{"formula": "zinc-blende GaAs", "sg": "F-43m", "xc": "DFT-PBEsol", "lattice constant a [Å]": 5.661, "density [g/cm³]": 5.295, "mean distance to the nearest neighbour [Å]": 2.451, "shortest distance from Ga to another atom [Å]": 2.451, "experiment": "a = 5.654 Å (zinc blende, 300 K), density = 5.31 g/cm³ (crystalline)"}